tetragonal hafnium(IV) silicate in I4_1/amd, complex of a substitutional nitrogen impurity at the oxygen site and a substitutional phosphorus impurity at the silicon site, charge -1, spin 1/2, about C1 symmetry, nucleus: Si with 4 O at 1.61 to 1.63 Å, 3.65 Å from the atom with the most spin / HSE06 (remark: this charge is never the stable one) / net spin on the atom (in its Voronoi cell): 0.008 electrons / net p spin on the atom (in its PAW sphere): 0.003 electrons / net d spin on the atom (in its PAW sphere): 0.002 electrons
ordered Hf0.5Zr0.5O2 in Pc, complex of a substitutional lanthanum impurity at the hafnium site and a substitutional tungsten impurity at the hafnium site, polar orthorhombic phase, Hf and Zr in alternate (001) planes, charge -1, spin 1, about C1 symmetry, nucleus: Zr with 7 O at 2.01 to 2.34 Å, 3.44 Å from the atom with the most spin / DD-PBE0 on HSE06 geometries / net spin on the atom (in its Voronoi cell): 0.014 electrons
rutile tin(IV) oxide, complex of a substitutional aluminum impurity at the tin site and a substitutional tantalum impurity at the tin site, charge +1, spin 1/2, about Cs symmetry, nucleus: Sn with 6 O at 2.07 to 2.08 Å, 4.6 Å from the atom with the most spin / HSE06 / net spin on the atom (in its Voronoi cell): -0.001 electrons
zinc-blende gallium monophosphide, complex of a substitutional oxygen impurity at the phosphorus site and a gallium vacancy, charge 0, spin 1, about C3v symmetry, nucleus: Ga with 4 P at 2.36 to 2.39 Å, 2.36 Å from the atom with the most spin, mean of 6 alike / HSE06 / net spin on the atom (in its Voronoi cell): 0.020 electrons / net s spin on the atom (in its PAW sphere): -0.001 electrons / net p spin on the atom (in its PAW sphere): 0.010 electrons / net d spin on the atom (in its PAW sphere): 0.009 electrons
diamond cubic elemental silicon, complex of a substitutional platinum impurity and a lithium interstitial, charge 0, spin 1/2, about C1 symmetry, nucleus: Si with 1 Pt at 2.35 Å, 3 Si at 2.35 to 2.39 Å and 1 Li at 2.66 Å, 2.35 Å from the atom with the most spin / DD-PBE0 on HSE06 geometries (remark: the ground state is unsure) / net spin on the atom (in its Voronoi cell): 0.120 electrons
monoclinic hafnium(IV) oxide in P2_1/c, substitutional cadmium impurity at the hafnium site, charge -1, spin 1/2, about C1 symmetry, nucleus: Hf with 7 O at 2.04 to 2.25 Å, 2.13 Å from the atom with the most spin / PBEsol on HSE06 geometries (remark: this charge is never the stable one) / net spin on the atom (in its Voronoi cell): -0.006 electrons
wurtzite zinc monoxide in P6_3mc, substitutional osmium impurity at the zinc site, charge +3, spin 1/2, about Cs symmetry, nucleus: Os with 5 O at 1.79 to 2.07 Å, part of the defect and with the most spin / HSE06 / net spin on the atom (in its Voronoi cell): 0.699 electrons / net s spin on the atom (in its PAW sphere): 0.039 electrons / net p spin on the atom (in its PAW sphere): 0.004 electrons / net d spin on the atom (in its PAW sphere): 0.702 electrons / net f spin on the atom (in its PAW sphere): -0.005 electrons
cubic diamond (carbon), substitutional silver impurity, charge +2, spin 1/2, about C3v symmetry, nucleus: C with 4 C at 1.52 to 1.54 Å, 5.45 Å from the atom with the most spin, mean of 3 alike / r2SCAN on HSE06 geometries / net spin on the atom (in its Voronoi cell): 0.007 electrons
4H-carborundum, substitutional platinum impurity at the silicon site, 4H polytype, charge -2, spin 1, on the hexagonal site of Si, about C3v symmetry, nucleus: C with 4 Si at 1.87 to 1.90 Å, 4.78 Å from the atom with the most spin, mean of 6 alike / r2SCAN on HSE06 geometries (remark: the ground state is unsure) / net spin on the atom (in its Voronoi cell): 0.028 electrons
diamond-cubic germanium in Fd-3m, titanium interstitial, at the measured lattice, charge +1, spin 3/2, about Td symmetry, nucleus: Ge with 4 Ge at 2.44 to 2.45 Å, 4.71 Å from the atom with the most spin, mean of 12 alike / HSE06 / net spin on the atom (in its Voronoi cell): 0.004 electrons / net p spin on the atom (in its PAW sphere): -0.002 electrons / net d spin on the atom (in its PAW sphere): 0.001 electrons
cubic yttrium sesquioxide, complex of a substitutional hafnium impurity at the yttrium site and a hydrogen interstitial, charge +1, spin 1/2, on the Y site with 6 O at a mean 2.28 Å, about C1 symmetry, nucleus: Y with 6 O at 2.26 to 2.33 Å and 1 H at 2.41 Å, 2.41 Å from the atom with the most spin / DD-PBE0 on HSE06 geometries (remark: this charge is never the stable one) / net spin on the atom (in its Voronoi cell): -0.004 electrons
wurtzite aluminium nitride in P6_3mc, complex of a substitutional sulfur impurity at the nitrogen site and a nitrogen vacancy, charge -1, spin 1/2, about C1 symmetry, nucleus: S with 4 Al at 2.21 to 2.33 Å, part of the defect, 3.46 Å from the atom with the most spin / DD-PBE0 on HSE06 geometries / net spin on the atom (in its Voronoi cell): 0.012 electrons
monoclinic indium gallium zinc oxide in P2/m, substitutional osmium impurity at the gallium site, Ga and Zn ordered in rows, charge 0, spin 3/2, about Cs symmetry, nucleus: Zn with 4 O at 1.96 to 2.01 Å, 3.54 Å from the atom with the most spin, mean of 2 alike / PBEsol on HSE06 geometries / net spin on the atom (in its Voronoi cell): 0.014 electrons
wurtzite gallium mononitride in P6_3mc, complex of a substitutional arsenic impurity at the nitrogen site and a substitutional phosphorus impurity at the nitrogen site, charge +1, spin 1/2, about C1 symmetry, nucleus: Ga with 2 N at 1.87 Å, 1 P at 2.23 Å and 1 As at 2.30 Å, 2.3 Å from the atom with the most spin / r2SCAN on HSE06 geometries / net spin on the atom (in its Voronoi cell): 0.051 electrons
hexagonal La2O3 in P-3m1, N on O's site next to interstitial H, charge -1, spin 1/2, on the O site with 6 La at a mean 2.73 Å, about C3v symmetry, nucleus: La with 7 O at 2.33 to 2.75 Å, 5.87 Å from the atom with the most spin, mean of 3 alike / r2SCAN on HSE06 geometries (remark: this charge is never the stable one) / net spin on the atom (in its Voronoi cell): 0.005 electrons
orthorhombic disilicon dinitride oxide in Cmc2_1, substitutional chromium impurity at the silicon site, charge -1, spin 3/2, about C1 symmetry, nucleus: Si with 1 O at 1.63 Å and 3 N at 1.67 to 1.74 Å, 3.06 Å from the atom with the most spin / PBEsol on HSE06 geometries / net spin on the atom (in its Voronoi cell): 0.011 electrons
zinc-blende gallium monoarsenide, complex of a substitutional carbon impurity at the arsenic site and an arsenic vacancy, charge +1, spin 1/2, about Cs symmetry, nucleus: Ga with 3 As at 2.41 Å, 4.27 Å from the atom with the most spin, mean of 2 alike / HSE06 (remark: this charge is never the stable one) / net spin on the atom (in its Voronoi cell): 0.123 electrons / net s spin on the atom (in its PAW sphere): 0.003 electrons / net p spin on the atom (in its PAW sphere): 0.046 electrons / net d spin on the atom (in its PAW sphere): 0.001 electrons
rutile germanium(IV) oxide, complex of a substitutional arsenic impurity at the germanium site and a substitutional silicon impurity at the germanium site, charge 0, spin 1/2, about C2v symmetry, nucleus: Ge with 6 O at 1.87 to 1.92 Å, 2.93 Å from the atom with the most spin / DD-PBE0 on HSE06 geometries (remark: this charge is never the stable one) / net spin on the atom (in its Voronoi cell): 0.007 electrons
ZrSiO4 in I41/amd, Y on Zr's site, charge 0, spin 1/2, about C1 symmetry, nucleus: Si with 4 O at 1.61 to 1.66 Å, 2.93 Å from the atom with the most spin / PBEsol on HSE06 geometries (remark: the defect's images may have set the spin's place) / net spin on the atom (in its Voronoi cell): -0.002 electrons
antiferrodistortive strontium titanium trioxide, complex of a substitutional sodium impurity at the strontium site and a substitutional scandium impurity at the titanium site, charge -1, spin 1/2, about C1 symmetry, nucleus: Sc with 6 O at 2.03 to 2.09 Å, part of the defect, 4.32 Å from the atom with the most spin / r2SCAN on HSE06 geometries (remark: this charge is never the stable one; some of the distortion may be the host's own) / net spin on the atom (in its Voronoi cell): -0.001 electrons
alpha-Al2O3 in R-3c, Hf on Al's site next to interstitial O, charge 0, spin 1/2, about C1 symmetry, nucleus: Al with 7 O at 1.88 to 2.12 Å, 1.98 Å from the atom with the most spin / r2SCAN on HSE06 geometries (remark: this charge is never the stable one) / net spin on the atom (in its Voronoi cell): -0.005 electrons
monoclinic zirconium(IV) oxide, complex of a substitutional niobium impurity at the zirconium site and an oxygen vacancy, charge 0, spin 1/2, on the O site with 4 Zr at a mean 2.21 Å, about C1 symmetry, nucleus: O with 1 Nb at 2.04 Å and 2 Zr at 2.07 to 2.14 Å, 2.04 Å from the atom with the most spin / r2SCAN on HSE06 geometries / net spin on the atom (in its Voronoi cell): 0.046 electrons